DFT results

compound & space group & method & calculated smallest direct gap [eV] \\
\hline
InScN$_{2}$ & P$\bar{3}$m1 & LDA & 1.083 \\